Calculated properties

Within PBEsol, orthorhombic Sc3ZrN4 [Cmmm] is found to have a formation enthalpy of -2.09 eV/atom.